DD-PBE0 on HSE06 geometries run on wurtzite GaN (P63mc), B on Ga's site next to Mg on Ga's site, charge 0, spin 1/2, about C1 symmetry, nucleus: Ga with 4 N at 1.92 to 1.94 Å, 1.93 Å from the atom with the most spin finished: nuclear quadrupole coupling constant (NQCC) of gallium-69 = 11.0 MHz, Voronoi spin population of the atom = -0.004 electrons